Simulation summary

1. Dy4Zn5Ge6 [Cmc2_1, #36]: r²SCAN Ge 4p orbital occupancy per atom 3.5, occupied Ge 4p band center relative to the Fermi level -3.10 eV
2. Sr2CoIr [R3m]: r²SCAN+rVV10 largest on-site spin moment (sphere-integrated) 1.59 Bohr magnetons
3. D019 WCo3: r²SCAN lightness (L*) 84, redness (a*) 0.00, b* -2, C*ab 2
4. AlCrSbO6 [P42nm]: r²SCAN+U Al 3p orbital occupancy per atom 0.6, Al 3p-band center vs. VBM (occupied states) -4.42 eV, Cr 3d orbital occupancy per atom 3.9, Cr 3d-band center vs. VBM (occupied states) -3.07 eV, Sb 5s orbital occupancy per atom 0.7, Sb 5s-band center vs. VBM (occupied states) -8.54 eV
5. Ga3V8Mo4S24 [P1, #1]: r²SCAN electron effective mass mn* (density of states) 7.3 mₑ, conduction band effective density of states Nc at 300 K 5e+20 cm^-3, ΔE to next CB (same spin) 0.01 eV, separation between the spin-up and spin-down conduction band minima 0.15 eV, effective mass of holes 31 mₑ, density of states effective mass of holes 8.2 mₑ
6. BaZn2SnCl8 [P-3, #147]: r²SCAN+rVV10 EFG tensor eigenvalue Vzz for Ba -1.73 ×10²¹ V/m², electric field gradient asymmetry η at the barium nucleus 0.00, absolute value of the nuclear quadrupole coupling constant of barium 9.84 MHz, highest zero-field quadrupole resonance frequency of the Ba nuclei 4.92 MHz, EFG tensor eigenvalue Vzz for Zn 0.13 ×10²¹ V/m², electric field gradient asymmetry η at the zinc nucleus 0.00
7. Na2NiRhF8 [Cmmm, #65]: r²SCAN+U volume 13.1 Å3/atom
8. K2ThBr6 [P2_1/c, #14]: r²SCAN+rVV10 hole effective mass at 11° from the normal to the ab plane 3.0 mₑ, hole eff. mass (b direction) 19 mₑ, hole effective mass at 11° from the a axis 32 mₑ
9. Ca2MnF6 [P4_2/mnm, #136]: HSE computed band gap 5.42 eV
10. Zr4Pd7Ga6 [Im-3m, #229]: r²SCAN first-neighbor distance r(Pd–Ga) 2.58 Å, first-neighbor distance r(Zr–Pd) 2.92 Å
11. Mg2Pt9In [P4/mmm, #123]: r²SCAN lightness (L*) 86, redness (a*) -6, b* 3, C*ab 7
12. La2NiPd [Amm2]: r²SCAN DOS at the Fermi level 0.74 per eV per atom